Calculated properties

Calculations on Pt$_2$Ni$_3$Pb$_4$ (P3m1) with LDA yield a calculated E$_g$ of 0.00 eV.
With rev-vdW-DF2, we obtain for Sb2STe2 (Cm) (at 4.5 GPa) a calculated E$_g$ of 0.00 eV.
Calculations on Sb$_2$O$_5$ (Pbam) with TM yield a calculated E$_g$ of 0.00 eV. As measured, Sb2O5 (phase not stated) has a band gap of 3.0 eV (anodic passive film on the metal).
Calculations on ScInSe$_3$ (P2/m) with BLYP (remark: doubtful: the gap is so narrow that the bands may be crossed or inverted) yield a calculated E$_g$ of 0.03 eV.
With r2SCAN, we obtain for V$_4$Ir$_4$Zn$_3$Cu (I4mm) a calculated E$_g$ of 0.00 eV.
Calculations on LiSc2BiO6 (R3) (-2.25% biaxial strain in the (0001) plane, other dimensions held) with optB88-vdW yield a calculated E$_g$ of 2.64 eV.
Calculations on Sr$_2$Rh$_2$GeSi (P4mm) (-3% biaxial strain in the (001) plane) with HSE06 yield a calculated E$_g$ of 0.00 eV.
With HSE06, we obtain for TaIrP (Pnma) a calculated E$_g$ of 0.00 eV.
Calculations on zinc-blende CdSe (F-43m) with GW (G₀W₀@HSE06) yield a calculated E$_g$ of 1.84 eV. In experiments on CdSe (F-43m), the band gap is 1.7 eV (sphalerite, 300 K, direct).
With PBEsol, we obtain for Cu4ZnHgSn2Se6Te2 (Cm) a calculated E$_g$ of 0.00 eV.
With MS-PBEl, we obtain for Pd2BiTe (P-6m2) (+2.4% uniaxial strain along [1-100], other dimensions held) a calculated E$_g$ of 0.00 eV.
With HSE06, we obtain for SnSi$_5$ (Fmm2) a calculated E$_g$ of 0.62 eV.